First-principles data

tetragonal Ru4Pt3 in #139 / PET-OMat-S (machine-learned potential) / stiffness matrix element C44 129.8 GPa / ν_VRH 0.289 / polycrystalline P-wave velocity 5.208 km/s / polycrystalline shear wave velocity 2.838 km/s / Debye temperature from elastic wave velocities 386.0 K
Be4ZnSe5 in I-4m2 / PET-OMat-S+D3(BJ) (machine-learned potential) / stiffness matrix element C44 59.33 GPa / ν_VRH 0.243 / polycrystalline P-wave velocity 5.500 km/s / polycrystalline shear wave velocity 3.204 km/s / Debye temperature from elastic wave velocities 405.4 K
tetragonal ZnAl2Te4 (zinc aluminum telluride) in #111 / PET-OMAD-S (machine-learned potential) / stiffness matrix element C44 26.53 GPa / ν_VRH 0.260 / polycrystalline P-wave velocity 3.550 km/s / polycrystalline shear wave velocity 2.021 km/s / Debye temperature from elastic wave velocities 215.8 K
tetragonal CaAg6Sb2 in #123 / MACE-MPA-0 (machine-learned potential) / stiffness matrix element C44 3.87 GPa / ν_VRH 0.430 / polycrystalline P-wave velocity 2.943 km/s / polycrystalline shear wave velocity 1.032 km/s / Debye temperature from elastic wave velocities 124.3 K
trigonal Hg5ZnS2Te4 in #156 / Stillinger-Weber (force field) / stiffness matrix element C44 16.04 GPa / ν_VRH 0.349 / polycrystalline P-wave velocity 3.073 km/s / polycrystalline shear wave velocity 1.480 km/s / Debye temperature from elastic wave velocities 160.1 K
rhombohedral Ru3IrCo3 in #160 / MACE-MPA-0 (machine-learned potential) / stiffness matrix element C44 130.3 GPa / ν_VRH 0.262 / polycrystalline P-wave velocity 6.194 km/s / polycrystalline shear wave velocity 3.520 km/s / Debye temperature from elastic wave velocities 495.8 K
Cs2MnBr4 in I4/mmm / MACE-MPA-0 (machine-learned potential) (remark: not the ground state) / stiffness matrix element C44 3.52 GPa / ν_VRH 0.194 / polycrystalline P-wave velocity 1.910 km/s / polycrystalline shear wave velocity 1.177 km/s / Debye temperature from elastic wave velocities 113.4 K
tetragonal Hg2PbSiP4 in #82 / PET-OMAD-S+D3(BJ) (machine-learned potential) / stiffness matrix element C44 39.38 GPa / ν_VRH 0.331 / polycrystalline P-wave velocity 4.019 km/s / polycrystalline shear wave velocity 2.021 km/s / Debye temperature from elastic wave velocities 238.0 K
tetragonal AgBGeS4 in #82 / PET-MAD-S 1.6 (machine-learned potential) / stiffness matrix element C44 32.32 GPa / ν_VRH 0.297 / polycrystalline P-wave velocity 4.820 km/s / polycrystalline shear wave velocity 2.588 km/s / Debye temperature from elastic wave velocities 316.6 K
tetragonal Ti4RuZn in #123 / MACE-MPA-0 (machine-learned potential) / stiffness matrix element C44 77.78 GPa / ν_VRH 0.303 / polycrystalline P-wave velocity 5.976 km/s / polycrystalline shear wave velocity 3.176 km/s / Debye temperature from elastic wave velocities 420.5 K
tetragonal WPt5 in #123 / MACE-MPA-0 (machine-learned potential) / stiffness matrix element C44 72.87 GPa / ν_VRH 0.374 / polycrystalline P-wave velocity 4.179 km/s / polycrystalline shear wave velocity 1.876 km/s / Debye temperature from elastic wave velocities 251.5 K
Pb2SnZnS4 in P4/mmm / PET-MAD-S 1.6 (machine-learned potential) / stiffness matrix element C44 13.57 GPa / ν_VRH 0.302 / polycrystalline P-wave velocity 3.679 km/s / polycrystalline shear wave velocity 1.958 km/s / Debye temperature from elastic wave velocities 225.0 K
rhombohedral Nb3WS6 in #146 / PET-OMAD-S (machine-learned potential) / stiffness matrix element C44 123.8 GPa / ν_VRH 0.259 / polycrystalline P-wave velocity 6.130 km/s / polycrystalline shear wave velocity 3.494 km/s / Debye temperature from elastic wave velocities 448.4 K
cubic HfAgZn2 in #225, in the LaAgZn2 lattice / HSE06 / stiffness matrix element C44 19.97 GPa / ν_VRH 0.300 / polycrystalline P-wave velocity 2.232 km/s / polycrystalline shear wave velocity 1.194 km/s / Debye temperature from elastic wave velocities 143.6 K
trigonal Ge3Si2C in #156 / PET-OMAD-S (machine-learned potential) / stiffness matrix element C44 45.64 GPa / ν_VRH 0.259 / Vickers hardness HV from an empirical formula 7.863 GPa / polycrystalline P-wave velocity 6.033 km/s / polycrystalline shear wave velocity 3.440 km/s / Debye temperature from elastic wave velocities 434.4 K
Ba3Sc2Cr2As2O5 in I4/mmm / PET-OMat-S (machine-learned potential) / stiffness matrix element C44 41.08 GPa / ν_VRH 0.310 / polycrystalline P-wave velocity 5.112 km/s / polycrystalline shear wave velocity 2.680 km/s / Debye temperature from elastic wave velocities 339.9 K